We ran r²SCAN on TaMoN [P4/nmm] and found that its shear modulus of elasticity is 183 GPa, its elastic modulus is 462 GPa, its Poisson's ratio (μ) is 0.26, its density ρ is 13.1 g/cm3, its bulk modulus B is 323 GPa and its universal elastic anisotropy index is 0.20.

When Cu₁₀MgCa [Pmmm] is calculated with r²SCAN, the shear modulus of elasticity is 47.6 GPa, the elastic modulus is 125 GPa, the Poisson's ratio (μ) is 0.31, the density ρ is 6.85 g/cm3, the bulk modulus B is 110 GPa and the universal elastic anisotropy index is 0.08.

We ran r²SCAN on Ni₂BaGe [Pmmn] and found that its shear modulus of elasticity is 24.6 GPa, its elastic modulus is 65.6 GPa, its Poisson's ratio (μ) is 0.33, its density ρ is 6.63 g/cm3, its bulk modulus B is 64.6 GPa and its universal elastic anisotropy index is 2.6.

When Mg2ZnGa [P4/mmm] is calculated with r²SCAN, the shear modulus of elasticity is 13.8 GPa, the elastic modulus is 38.2 GPa, the Poisson's ratio (μ) is 0.38, the density ρ is 4.24 g/cm3, the bulk modulus B is 55.2 GPa and the universal elastic anisotropy index is 22.

We ran r²SCAN on CsUO₅SeCl [P2₁/c] and found that its shear modulus of elasticity is 8.5 GPa, its elastic modulus is 21.3 GPa, its Poisson's ratio (μ) is 0.26, its density ρ is 4.73 g/cm3, its bulk modulus B is 11.5 GPa and its universal elastic anisotropy index is 4.0.

We ran r²SCAN on Ba12Ag6In [Im-3] and found that its shear modulus of elasticity is 8.8 GPa, its elastic modulus is 22.1 GPa, its Poisson's ratio (μ) is 0.25, its density ρ is 4.95 g/cm3, its bulk modulus B is 14.8 GPa and its universal elastic anisotropy index is 0.10.

We ran r²SCAN on AuTa₃C₂ [P6₃/mmc] and found that its shear modulus of elasticity is 114 GPa, its elastic modulus is 298 GPa, its Poisson's ratio (μ) is 0.30, its density ρ is 15.5 g/cm3, its bulk modulus B is 252 GPa and its universal elastic anisotropy index is 0.18.

We ran r²SCAN on TiHfCAs [P6₃mc] and found that its shear modulus of elasticity is 104 GPa, its elastic modulus is 262 GPa, its Poisson's ratio (μ) is 0.25, its density ρ is 8.91 g/cm3, its bulk modulus B is 175 GPa and its universal elastic anisotropy index is 0.56.

When MnCoBi₂O₆ [C2/c] is calculated with r2SCAN+U, the shear modulus of elasticity is 63.9 GPa, the elastic modulus is 165 GPa, the Poisson's ratio (μ) is 0.29, the density ρ is 8.74 g/cm3, the bulk modulus B is 128 GPa and the universal elastic anisotropy index is 0.18.

We ran r2SCAN+rVV10 on C₂₂H₂₄O₆S₂ [P1̄] and found that its shear modulus of elasticity is 5.5 GPa, its elastic modulus is 14.5 GPa, its Poisson's ratio (μ) is 0.33, its density ρ is 1.54 g/cm3, its bulk modulus B is 13.8 GPa and its universal elastic anisotropy index is 1.4.

When Ru₃NiY₂ [R3̄m] is calculated with r²SCAN, the shear modulus of elasticity is 51.4 GPa, the elastic modulus is 140 GPa, the Poisson's ratio (μ) is 0.36, the density ρ is 8.79 g/cm3, the bulk modulus B is 165 GPa and the universal elastic anisotropy index is 0.53.

We ran r²SCAN on CrMo₄W₃ [P4/mmm] and found that its shear modulus of elasticity is 132 GPa, its elastic modulus is 340 GPa, its Poisson's ratio (μ) is 0.28, its density ρ is 13.4 g/cm3, its bulk modulus B is 263 GPa and its universal elastic anisotropy index is 0.19.

When Na₄Cu(P₃O₉)₂·4H₂O [P1̄] is calculated with r²SCAN, the shear modulus of elasticity is 19.3 GPa, the elastic modulus is 49.1 GPa, the Poisson's ratio (μ) is 0.28, the density ρ is 2.62 g/cm3, the bulk modulus B is 35.6 GPa and the universal elastic anisotropy index is 0.85.

We ran r²SCAN on Sc3ZrC2Se2 [P3m1] and found that its shear modulus of elasticity is 95.2 GPa, its elastic modulus is 230 GPa, its Poisson's ratio (μ) is 0.21, its density ρ is 5.17 g/cm3, its bulk modulus B is 132 GPa and its universal elastic anisotropy index is 0.01.

When Mn₄NbMg [F4̄3m] is calculated with r²SCAN, the shear modulus of elasticity is 73.5 GPa, the elastic modulus is 158 GPa, the Poisson's ratio (μ) is 0.08, the density ρ is 6.42 g/cm3, the bulk modulus B is 62.3 GPa and the universal elastic anisotropy index is 0.06.

We ran r2SCAN+U on Ti₂₃MgO₄₀ [Cm] and found that its shear modulus of elasticity is 68.8 GPa, its elastic modulus is 183 GPa, its Poisson's ratio (μ) is 0.33, its density ρ is 3.87 g/cm3, its bulk modulus B is 178 GPa and its universal elastic anisotropy index is 0.48.